{"compound": "orthorhombic titanium monosilicide (TiSi)", "space_group": "Pnma, #62", "system": "random distribution of Ti on the Si sublattice, 12.0 defects per 100 total sites or 24% of Si sites, initial moments parallel, no phonons, isotropic average, spin-up and spin-down conductivities summed", "method": "PBEsol + Kubo-Greenwood", "remark": "spin mixing could raise it; may be somewhat high, as the method gives the perfect crystal a resistivity too; the host has few or slow carriers, so it may be off severalfold; the lattice partly rebuilt itself on relaxing; a cell changed shape, which a film might not allow; relaxed without spin", "residual electrical resistivity [micro-ohm cm]": 180, "residual resistivity per unit defect concentration [μΩ cm per % of sites]": 15}